{"compound": "wurtzite AlN", "space_group": "P63mc", "system": "Ti on Al's site next to Zr on Al's site, charge -1, spin 1/2, about Cs symmetry, nucleus: N with 2 Al at 1.80 Å, 1 Ti at 2.05 Å and 1 Zr at 2.09 Å, 2.09 Å from the atom with the most spin", "method": "HSE06", "remark": "the ground state is unsure", "a_iso(¹⁴N) [MHz]": -2.25, "dipolar hyperfine coupling T of ¹⁴N (A∥ = A_iso + 2T) [MHz]": 1.20, "¹⁴N nuclear quadrupole coupling constant [MHz]": -0.99, "EFG asymmetry parameter η": 0.01, "N↑ − N↓ in the atom's Voronoi cell [electrons]": 0.040, "integrated s spin density inside the atomic PAW sphere [electrons]": -0.001}